DFT results

Compound; Space group; Theory; Density ρ [g/cm³]; Mean distance to the closest neighbouring atom [angstrom]; Lattice constant a [angstrom]; b-axis length [angstrom]; Unit-cell parameter c [angstrom]; Lattice parameter β (conventional cell) [deg]; experiment
CoGe₂; C2/m, monoclinic; GGA-PBEsol; 8.032; 2.391; 8.370; 3.338; 7.006; 120.4; CoGe2 (face-centered orthorhombic): density = 7.5 g/cm³